- SrCaLa4In2N2 (space group I4/mmm): r2SCAN average DOS within approximately ±0.4 eV of the Fermi level 0.462 states/eV per atom, frequency of the highest optical mode at Γ in the computed cell 372.3 1/cm
- Ti2NbAl9 (space group P-3m1): BEEF-vdW average DOS within approximately ±0.4 eV of the Fermi level 0.570 states/eV per atom, GH 70.76 GPa, Young's modulus (Voigt–Reuss–Hill average) 176.0 GPa, frequency of the highest optical mode at Γ in the computed cell 349.9 1/cm, mixing energy relative to TiAl3 and NbAl3 in the Pm-3m structure 0.059 meV/atom, ν (Hill average) 0.244
- Sc-In compound Sc8In (space group I4/mmm, #139): PBEsol average DOS within approximately ±0.4 eV of the Fermi level 1.645 states/eV per atom
- Sc6TaO12 (scandium tantalum oxide) (space group R-3, #148): PBEsol (remark: doubtful: the average over energy may be far from the value at the Fermi level itself, and can even change the other way) average DOS within approximately ±0.4 eV of the Fermi level 0.582 states/eV per atom